Formula; Space group; Case; Theory; Remark; Result; measured
calcium tin lead selenide Ca₃Sn₂PbSe₆; C2/m, monoclinic; -; PBEsol; -; "shear modulus (Hill average) 29.64 GPa; Young's modulus (Hill average) 75.11 GPa; highest zone-centre vibration of the computed cell 177.0 cm⁻¹; energy of mixing from CaPbSe2 and CaSnSe2 in the P4/mmm structure 0.477 meV/atom; Poisson's ratio (Hill average) 0.267; longitudinal speed of sound in a polycrystal 4.132 km/s"; -
iron aluminum vanadium silicide Fe₆Al₃VSi₂; Cmmm, orthorhombic; uniaxial [001] strain of +1.6%, laterally clamped; PBEsol; -; lowest optical phonon at the zone centre (negative if imaginary) 185.0 cm⁻¹; -
Ni₄BP; P4/mmm, tetragonal; -; SevenNet-l3i5 (machine-learned potential); -; volume 10.6 Å³ per atom; -
strontium calcium oxide SrCa₃O₄; Pm3̄m, cubic; +1% equibiaxial strain in (001); PBEsol+D3(BJ); -; "lowest optical phonon at the zone centre (negative if imaginary) 145.6 cm⁻¹; mean electronic relative permittivity 3.874; long-wavelength refractive index (mean over directions) 1.968; birefringence (extraordinary less ordinary index) 0.004"; -
cobalt gold silicide Co₂AuSi₂; P4/mbm, tetragonal; -; r2SCAN; -; "density 10.22 g/cm³; mean distance to the nearest neighbour 2.397 Å; lattice constant a 6.738 Å; lattice constant c 2.655 Å; mean distance from the Au site to its 14 nearest neighbours 2.781 Å"; -
LaSrSbS; R3m, rhombohedral; -; HSE06; -; energy of formation -1.81 eV per atom; -
rock-salt SrO; Fm-3m; -0.8% biaxial strain in the (001) plane; PET-OMat-S (machine-learned potential); -; "energy relative to the unstrained cell 1.310 meV/atom; mean in-plane stress, positive in tension -1.515 GPa"; -
W-Al compound WAl; P4/nmm, tetragonal; -; r2SCAN; -; lowest optical phonon at the zone centre (negative if imaginary) 152.3 cm⁻¹; -
IrSb; P63/mmc; +2.4% uniaxial strain along [1-100]; HSE06; -; calculated band gap 0.00 eV; -
scandium indium sulfide ScInS₂; P6₃/mmc, hexagonal; (0001) plane strained biaxially by -4.5%, remaining dimensions unchanged; r²SCANh; doubtful; calculated smallest direct gap 2.210 eV; -
Cd2Si2PAs3; C2; -; MACE-MPA-0 (machine-learned potential); -; energy of formation -0.15 eV per atom; -
cobalt nitride CoN; F4̄3m, cubic; -; SOGGA; -; "density of states within about 0.2 eV of the Fermi level 0.698 states/eV per atom; mean Fermi velocity 5.098 10⁵ m/s"; -
bismuth selenide Bi₂Se₃; P2₁/m, monoclinic; -; PET-OMAD-S (machine-learned potential); -; "mean lattice thermal conductivity at 300 K 1.577 W/(m K); mean lattice thermal conductivity at 300 K with a single isotope of each element 1.582 W/(m K)"; Bi2Se3 (R-3m): thermal conductivity 2.4 W/(m K) (298 K)
MgBaS₂O₈; R3̄, rhombohedral; -; PBEsol; without LO-TO splitting; top optical phonon 1142 cm⁻¹; -
palladium thallium fluoride PdTl₂F₆; Fm3̄m, cubic; uniaxial [110] strain of -2.25%, laterally clamped; r2SCAN; without LO-TO splitting; top optical phonon 592 cm⁻¹; -
RbClF; I4/mmm, tetragonal; -; LDA; -; energy of formation -2.06 eV per atom; -
Ca2CuO4; I4/mmm; on the lattice of Sr2CuO4; r2SCAN; -; "mean distance to the nearest neighbour 2.095 Å; mean distance from the Ca site to its 9 nearest neighbours 2.630 Å"; -
V₃HfS₃Se₅; P3m1, trigonal; -; r²SCAN+D3(BJ); -; lowest optical phonon at the zone centre (negative if imaginary) -41.99 cm⁻¹; -
Ba₄Si₂Se₃S₅; P1, triclinic; -; r2SCAN; -; calculated band gap 3.04 eV; -
Rb3InH6; Fm-3m; on the lattice of Rb3RhH6; TASK; -; calculated band gap 4.14 eV; -
Hg₄ZnMgSe₄Te₂; Cm, monoclinic; P = 4 GPa; r2SCAN; -; calculated smallest direct gap 0.416 eV; -
HfZr2S6; C2/m; -; MACE-MPA-0+D3(BJ) (machine-learned potential); -; energy of formation -1.66 eV per atom; -
D022 Al₃Ta; -; shear strain of +0.75% between the [100] and [001] directions; HSE06; -; lowest optical phonon at the zone centre (negative if imaginary) 165.2 cm⁻¹; -
lithium thallium chloride LiTlCl₂; Cmcm, orthorhombic; +1.5% equibiaxial strain in (010); SOGGA; -; "mean electronic relative permittivity 3.654; long-wavelength refractive index (mean over directions) 1.912"; -
Ni-Pt-Cu compound NiPt₂Cu; Pmmm, orthorhombic; -; HSE06; -; energy of formation -0.28 eV per atom; -
chromium germanide CrGe₂; P6₂22, hexagonal; -; LDA; doubtful: it includes the strain energy of another functional's geometry; energy of formation 0.05 eV per atom; -
NbLa₂AsO₈; I4̄m2, tetragonal; -; r2SCAN; -; mean electron mass 1.90 electron masses; -
molybdenum vanadium telluride MoVTe₄; P6̄m2, hexagonal; uniaxial [11̄00] strain of -4.5%, laterally clamped; rVV10; -; net moment 0.16 μB per atom; -
nickel zirconium oxide NiZrO₃; R3̄, rhombohedral; +0.5% equibiaxial strain in (101̄0); r2SCAN; -; net moment 0.40 μB per atom; -
Rh2PtAl3; P4/mmm; -; optB88-vdW; -; density of states within about 0.2 eV of the Fermi level 0.450 states/eV per atom; -
Au₂SrBa₄S₇O; Cm, monoclinic; -1.5% equibiaxial strain in (100); r2SCAN; without LO-TO splitting; top optical phonon 464 cm⁻¹; -
TaCo2Al; Fm-3m; -2.25% uniaxial strain along [110]; r2SCAN; without LO-TO splitting; top optical phonon 348 cm⁻¹; -